Simulation summary

[r2SCAN on r2SCAN+rVV10 geometries] pristine am-Al2O3 surface, intact adsorbed AlMe2Cl, adsorbed at an areal density of 0.90/nm² (remark: one small patch, and a learned potential made the glass; at best metastable, as a reacted form is lower): adsorbate-induced vacuum level shift relative to the adsorbate-free surface = -0.02 eV
[r2SCAN on r2SCAN+rVV10 geometries] dehydrated a-SiO2 (strained, exposed Si sites, 1.4 free OH nm⁻²), reacted benzaldehyde (inserted into a surface Si-O bond), adsorbed at an areal density of 0.69/nm² (remark: one small patch, and a learned potential made the glass; the surface is metastable, as it has a lower form; other products may be lower): adsorbate-induced vacuum level shift relative to the adsorbate-free surface = 0.08 eV